DFT results

compound	space group	functional	abs. cross section per particle volume (small sphere in water, 400–700 nm) [μm²/μm³]	abs. cross section per particle volume (small sphere in water, 700–1350 nm) [μm²/μm³]
Ca2RhPd intermetallic	No. 123	r2SCAN meta-GGA	36	5.1
scandium rhodium silicide (ScRh2Si2)	No. 139	r2SCAN meta-GGA	20	5.0
ZnGa4 intermetallic	No. 123	r2SCAN meta-GGA	5.8	1.8
K2MgNpO6	Fm-3m	r2SCAN meta-GGA	13	4.9
Mg3RuRh2In3 intermetallic	No. 189	r2SCAN meta-GGA	19	5.8
BaTaS3	Pm-3m	r2SCAN meta-GGA	5.5	22
Y5CuAl4 intermetallic	No. 123	r2SCAN meta-GGA	14	3.9
LaAuSn2 intermetallic	No. 71	r2SCAN meta-GGA	13	5.4
Au8Al	I4/mmm	r2SCAN meta-GGA	30	1.4
As1 Ba2 Ga2 Ge2	No. 12	r2SCAN meta-GGA	15	5.5
HfBe2	P6/mmm	r2SCAN meta-GGA	28	5.4
RuPd3In4 intermetallic	No. 123	r2SCAN meta-GGA	25	6.0
La2Pd5Au5 intermetallic	No. 47	r2SCAN meta-GGA	18	4.5
Ag3Zn2 intermetallic	No. 12	r2SCAN meta-GGA	20	1.2
Rh4PtGa intermetallic	No. 65	r2SCAN meta-GGA	11	2.2
Pd3Cu3Ag intermetallic	No. 176	r2SCAN meta-GGA	18	4.9
silver gold telluride (Ag3AuTe2)	No. 72	r²SCAN+rVV10	10	2.7
Ti3Pd4Sn2	P-3m1	r2SCAN meta-GGA	13	4.7
AgF (silver(I) fluoride)	No. 221	r2SCAN meta-GGA	5.9	1.7
V4MnRu5	P4/mmm	r2SCAN meta-GGA	6.7	2.9
Ti3Rh4Zn intermetallic	No. 166	r2SCAN meta-GGA	8.0	5.4
Mg2RhAu6 intermetallic	No. 12	r2SCAN meta-GGA	20	4.9
lanthanum platinum zinc germanide (LaPtZnGe2)	No. 129	r2SCAN meta-GGA	13	6.7
hafnium cobalt boride (HfCoB3)	No. 63	r2SCAN meta-GGA	13	3.2